Computed values

DFT-r2SCAN gives a Ga atom (with a share of the trapped electrons; neighbours O at 1.89, 1.95 and 1.98 Å; nearest metal Ga at 2.59 Å; 1.41 Å from the defect) at an O vacancy (charge 0; the missing O was bonded to 3 Ga; nearest metals Ga at 1.4 Å, Ga at 1.6 Å, Ga at 2.8 Å, Ga at 3.2 Å and Ga at 3.4 Å) in amorphous ternary oxide containing indium and gallium in a mole ratio of 1 to 5 (remark: not checked against measurements; a learned potential made the glass; with the core hole its sign may differ) a Ga 1s XPS binding energy shift (initial-state approximation) referenced to the mean of all Ga sites in the defect-free film of 0.34 eV and an initial-state ΔBE(Ga 1s) vs. the same atom without the defect of 0.20 eV. optB88-vdW//rev-vdW-DF2 gives the reaction Co(iPr-dad)2* → Co(iPr-dad)* + iPr-dad* on Si-terminated CoSi2(111) precovered with 2.0 N(CH3)2 per nm² (1.49 nm² cell, iPr-dad: 1,4-diisopropyl-1,4-diazabutadiene) (remark: the same calculation in rev-vdW-DF2 missed its lab check on clean surfaces' barriers; the barrier may be too high, as the path starts above the reactants' lowest state; DFT didn't follow the whole path; it binds differently on the clean surface) a ΔE_a,app (covered − clean), with gas-phase reference states of 1.30 eV. r2SCAN+rVV10 gives the etch step (*Si)2(*SiH)Si• + HBr(g) → (*Si)2(*SiH)SiBr + H(g) (the dangling bond taking Br from HBr) on (100) silicon with a 2×1 dimer reconstruction and every dimer atom singly H-terminated (1.18 nm² cell) (remark: this method missed its lab check on barriers; semilocal DFT tends to lower or remove radicals' barriers) a forward barrier from the adsorbed state of 0.54 eV, an E_TS (relative to separated reactants) of 0.24 eV, an E_a,rev (from adsorbed products) of 0.04 eV and an overall reaction barrier, taken as the greatest climb from any state to a later one on the energy profile including desorption of 0.54 eV. PBEsol ΔSCF on r2SCAN+rVV10 geometries gives a C atom (bonded to 3 H and Al; one of 2 alike) of intact adsorbed AlMe2(OiPr) on α-cristobalite SiO2(101) surface with 4.9 F atoms per nm² (coverage 0.61 per nm²) (remark: not checked against measurements) a C 1s binding energy shift relative to C bonded to 3 H and Al in gas-phase AlMe2(OiPr) of -0.06 eV. DFT-HSE06 predicts that a complex of interstitial carbon and magnesium on the silicon site (C(i)–Mg(Si)) in 4H-silicon carbide (P63mc) (4H polytype, charge -1, spin 1/2, on the quasi-cubic site of Si, about Cs symmetry, nucleus: C with 4 Si at 1.88 to 1.91 Å, 2.7 Å from the atom with the most spin, mean of 2 alike) has a ¹³C hyperfine A-tensor eigenvalue closest to zero of 47.4 MHz, a ¹³C hyperfine principal value A_2 (intermediate in magnitude) of 47.7 MHz, a principal ¹³C hyperfine coupling constant of largest magnitude of 61.1 MHz and a core-polarization contribution to the ¹³C isotropic hyperfine coupling constant of -3.75 MHz. HSEsol predicts that a complex of an oxygen vacancy and zirconium on the yttrium site (V(O)–Zr(Y)) in cubic yttrium oxide (Ia-3) (in its lowest form at each charge) (remark: not checked against measurements) has a minimum eigenvalue of the elastic dipole tensor P(q = +1), electron chemical potential at the VBM (positive for a defect that expands the host) of -6.9 eV, an elastic dipole tensor, middle principal component, q = +1, E_F at VBM, positive if the defect expands the lattice of -5.3 eV and a largest principal value of the elastic dipole tensor in charge state +1 with the Fermi level at the VBM (positive for lattice expansion) of -3.6 eV. HISS gives an Al vacancy in the near-interface region of SiO2 on polar-face Al0.25Ga0.75N (3.1 Å into the Al0.25Ga0.75N from interface 1, the metal face, (0001), of Al0.25Ga0.75N against SiO2, at a site bonded to 4 N) (remark: one site in one model; the defect moves or rebonds away from this site; not converged with the cell's size; an unsure charge correction; the same calculation in HSE06 missed its lab check) an ε(+4/+3) − E_VBM, Al0.25Ga0.75N of 0.76 eV. RPBE ΔSCF on r2SCAN+rVV10 geometries predicts that a surface Ir atom (bonded to 9 Ir, and to Cl of the adsorbate; 1.2 Å below the adsorbate-free surface's top heavy atom; one of 3 alike) beside reacted SiMe2Cl2 (split into C2H6ClSi (on Ir and O) and Cl (on Ir)) on O-covered Ir(111) (0.25 ML, fcc sites, 2×2) (coverage 0.98 per nm²) (remark: its lab check passed, but had no case like this; other products may be lower) has an E_B(Ir 4f7/2) (E_F = 0, calibrated to one experimental line) of 60.43 eV and an Ir 4f7/2 relative binding energy (substrate line set to zero) of -0.38 eV. PBEsol at r2SCAN's lattice gives a complex of nitrogen on the oxygen site and indium on the tin site (N(O)–In(Sn)) in tetragonal rutile tin dioxide (charge +3, C1 symmetry) a mean separation of the defect's nitrogen atom from 2 neighbouring oxygen atoms of 1.353 Å. DFT-r2SCAN predicts that antimony on the gallium site (Sb(Ga)) in 3C-gallium phosphide (in its lowest form at each charge) (remark: not checked against measurements) has an isotropic elastic dipole in charge state +1 with the Fermi level at the VBM (positive for lattice expansion) of 8.8 eV. ωB97M-V/SMD//B3LYP-D4 gives the second transition state in the aqueous cleavage of the Si-O bond of Si(OH)2-O in the ring Si(OH)2O(SiH2O)4 (a cluster model of SiO2) by HF with HCl (3 further explicit waters, etchant at 1 mol/L, its parts already together, associative path; at this point: H transfer) a Wiberg bond index (WBI) for the Si-O bond to the departing group of 0.45, an intrinsic atomic orbital partial charge on the central silicon atom of 1.92 e and a partial charge on the leaving oxygen from intrinsic atomic orbital analysis of -0.93 e. DFT-r2SCAN predicts that Zr diffusing along the (10-12)[1-210] STGB of hcp Ru (remark: this method missed its lab check) has a segregation energy from the energetically most favorable site in bulk ruthenium (negative if exothermic) of -1.01 eV. r2SCAN on HSE06 geometries predicts that a complex of titanium on the aluminum site and lithium on the aluminum site (Ti(Al)–Li(Al)) in wurtzite aluminum nitride (charge 0, spin 1/2, about Cs symmetry, nucleus: N with 4 Al at 1.89 to 1.90 Å, 2.89 Å from the atom with the most spin) (remark: in a test radical the isotropic part was over 25% off the all-electron value) has an isotropic hyperfine parameter A_iso of ¹⁴N of 4.43 MHz and a dipolar hyperfine coupling T of ¹⁴N (A∥ = A_iso + 2T) of 2.71 MHz. rev-vdW-DF2 gives the surface step RhO(hfac)* → Rh(hfac)* + O* on Rh(211) (hfac: hexafluoroacetylacetonate) a Rh–O distance in the transition state, breaking bond of 2.84 Å, a magnitude of the TS imaginary frequency with the slab atoms held fixed of 169 cm^-1, a Bader charge on the adsorbate in the transition state (net) of -1.34 e and a ZPVE correction to the forward barrier height of -0.01 eV. rev-vdW-DF2 with spin-orbit coupling gives a two-layer SnSSe on ZrSe2 heterostructure in the AbC BaC stacking, with Se-Sn-S sequence from the bottom in the top layer (sites lettered from the bottom, anions in capitals, strained to a common lattice) (remark: not checked against measurements; rough, as the gap is nearly or fully closed) an E_v(Γ) vs. top-surface vacuum level of -5.963 eV, a VBM weight on layer 1 from the bottom of 98 %, a VBM weight on layer 2 from the bottom of 2 %, a conduction band minimum at M relative to the top vacuum level of -5.815 eV, a share of the CBM partial charge density in layer 1 from the bottom of 72 % and a share of the CBM partial charge density in layer 2 from the bottom of 28 %. DFT-HSE06 predicts that interstitial Mn in ZnTe (F-43m) (remark: a lower state may be missing; this method missed its lab check) has a most positive stable charge of 2 e. LAK on r2SCAN geometries predicts that an H atom (neighbours Ga at 1.58 Å (which has 3 O), Ga at 1.89 Å (4 O), In at 2.42 Å (4 O); nearest O at 2.51 and 2.63 Å) at an O vacancy holding one H (charge 0; as H on metal; the missing O was bonded to 1 In and 3 Ga; nearest metals Ga at 1.4 Å, Ga at 2.2 Å, In at 2.3 Å, Ga at 2.7 Å and Ga at 3.3 Å) in amorphous ternary oxide containing indium and gallium in a mole ratio of 1 to 2 (remark: not checked against measurements; a learned potential made the glass; it may ionize in a larger cell; this form is never the stable one in HSE06) has a ¹H a_iso of -6.8 MHz, a smallest-magnitude principal value of the ¹H hyperfine tensor of 18.7 MHz, a ¹H HFCC (intermediate-magnitude principal component) of -18.9 MHz and a ¹H hyperfine coupling tensor principal component (largest in magnitude) of -20.1 MHz. RPBE on rescaled rev-vdW-DF2 geometries gives Ag in place of one Ni atom 0.1 Å below the Ni/Si-terminated NiSi(010) surface (axes b < a < c) (remark: the same calculation in rev-vdW-DF2 missed its lab check on pure metals) an Ag-on-Ni substitutional formation energy E_form with chemical potentials from the elemental solids (Ni ferromagnetic) of 0.72 eV and an energy of the impurity at this site relative to the same kind of site 5.0 Å deep (negative means more stable here) of -1.63 eV. DFT-HSE06 predicts that K on Ga's site in luzonite Ga3AlAs4 (P-43m) (an ordered alloy) (remark: a charge may not be stable) has an acceptor level (-1/0) above E_v of 0.63 eV, an acceptor level (-1/0) below E_c of 1.04 eV, a double acceptor level (-2/-1) above E_v of 0.77 eV and a double acceptor level (-2/-1) below E_c of 0.90 eV. DFT-HSE06 gives a complex of zinc on the gallium site and manganese on the gallium site (Zn(Ga)–Mn(Ga)) in wurtzite gallium nitride (charge +1, spin 1, about Cs symmetry, nucleus: Mn with 4 N at 1.75 to 1.83 Å, part of the defect and with the most spin) (remark: transition-metal guests' couplings missed their lab check; the orbital term is left out, and may be large) a ⁵⁵Mn Fermi contact parameter of -73.4 MHz and a ⁵⁵Mn anisotropic hyperfine coupling b (A∥ = a + 2b) of -14.1 MHz. HSE06 on r2SCAN geometries gives an In atom (bonded to 6 O at 2.14 to 2.31 Å) (the lower in coupling of 2 such) in amorphous indium gallium zinc oxide with an atomic ratio of In:Ga:Zn = 10:1:1 (defect-free, quenched sample 7) (remark: such values missed their lab check, which had only other elements; a learned potential made the glass) a nuclear quadrupole interaction constant C_Q(¹¹⁵In) of 177 MHz. DFT-r2SCAN predicts that Ru on Cd's site in zinc-blende CdTe (F-43m) (net spin 1 μB at charge +1 and 2 μB at charge 0, in a metastable form at charge 0) (remark: the carrier changes its orbital on the way; such barriers missed their lab check, and real ones can be far lower) has a nonradiative electron capture barrier in the Marcus approximation, charge state +1 before capture of 0.20 eV and a nonradiative hole capture barrier in the Marcus approximation, charge state 0 before capture of 0.09 eV. PBEsol on r2SCAN geometries predicts that a beryllium interstitial (Be(i)) in MoC (molybdenum monocarbide) (P-6m2) (remark: not checked against measurements) has an E_sol(Be) vs. bulk Be of 0.40 eV. DFT-PBEsol predicts that a 4-atom Ag cluster on β-Si3N4(10-10) with 4.5 NH2 and 4.5 NH per nm² (lowest form found, unreacted with the surface) (remark: the same calculation in r2SCAN+rVV10 missed its lab check; may include a change of the surface itself) has a ΔE for detaching one adatom to infinite separation on the surface of 1.95 eV. RPBE on rescaled r2SCAN geometries gives an extra H atom in amorphous Ta50C25N25 (mean over cells, without zero-point energy) (remark: not checked against measurements; a cell of the glass isn't fully settled; a learned potential made the glass) a lowest site solution energy per atom referenced to gaseous H2 of -0.29 eV. PBEsol on HSE06 geometries predicts that a complex of antisite silicon on the hafnium sublattice and nitrogen on the oxygen site (Si(Hf)–N(O)) in HfSiO4 (hafnium silicate) (I41/amd) (charge -2, spin 1/2, about C1 symmetry, nucleus: O with 1 Si at 1.59 Å and 1 Hf at 2.07 Å, 2.81 Å from the atom with the most spin) has an isotropic part of the ¹⁷O hyperfine tensor of -50.3 MHz, a ¹⁷O dipolar hyperfine coupling T (A∥ = a_iso + 2T) of -4.06 MHz, a nuclear quadrupole coupling constant of ¹⁷O of -2.50 MHz and a spin-up minus spin-down electron count in the atom's Voronoi cell of 0.049 electrons. r2SCAN+rVV10 on r2SCAN geometries gives a single interstitial Ta atom in a-SiO2 (charge +1, mean over cells) (remark: the same calculation in r2SCAN missed its lab check; a learned potential made the glass; a lower path may be missing; an electronic state is unsure) an energy barrier to migrate 10 Å from the most stable site of 3.58 eV. LC-ωPBE-D3(BJ)/SMD//B3LYP-D4 with no outer waters and a literature proton hydration energy gives the formation of [Hf(C2O4)(OH)(H2O)4]⁺(aq) from [Hf(C2O4)(H2O)6]²⁺(aq) with release of H⁺ and H2O into solution (ligand, in any protonation state: oxalate) (remark: the same calculation in ωB97M-V/SMD missed its lab check; the method's mean absolute error on like measurements is 4.1 log units) a pKa value at 25 °C of -3.4. r2SCAN+rVV10 predicts that the tetragonal (P42/nmc) phase of ZrO2 doped with Ca on 6.25% of cation sites, with 3.12% of the O sites vacant for charge compensation (clamped to the polar phase's (001) plane at +2% biaxial strain, in its own lowest orientation, one quasi-random Zr30Ca2O62 cell) (remark: the tetragonal cell is distorted, and is tetragonal only on average) has an average dynamical charge of Ca, Born (transverse) of 2.49 e, an average dynamical charge of Zr, Born (transverse) of 5.33 e and an average dynamical charge of O, Born (transverse) of -2.66 e. PBE0-D3(BJ)//ωB97X-D3(BJ) predicts that the gas-phase dissociative electron attachment e⁻ + Zr(OMe)4(SMe2) → Zr(OMe)3(SMe2)⁻ (as loosely held pieces) + OCH3 (remark: not checked against measurements) has a thermochemical reaction threshold ΔE(0 K) of 4.53 eV. ωB97M-V//ωB97X-D3(BJ) gives the gas-phase ligand exchange Co(EtCp)2 + AlH3 → CoH(EtCp) + AlH2(EtCp) (remark: not checked against measurements) a ΔH of reaction at 298 K of 73.7 kJ/mol, a free enthalpy of reaction Δ_rG at 100 °C and 1 bar of 46.5 kJ/mol, a free enthalpy of reaction Δ_rG at 200 °C and 1 bar of 39.2 kJ/mol, a free enthalpy of reaction Δ_rG at 300 °C and 1 bar of 31.9 kJ/mol and a free enthalpy of reaction Δ_rG at 400 °C and 1 bar of 24.6 kJ/mol. ωB97M-V/SMD//B3LYP-D4 predicts that the first intermediate in the aqueous cleavage of the Ge-Si bond of Ge(SiH3)(OH)2-SiH3 (a cluster model of SiGe) by OH⁻ (1 further explicit water, etchant at 1 mol/L, associative path; at this point: adduct) has a Wiberg bond index (WBI) for the Ge-Si bond to the departing group of 0.93, an intrinsic atomic orbital partial charge on the central germanium atom of 0.89 e and a partial charge on the leaving silicon from intrinsic atomic orbital analysis of 0.38 e.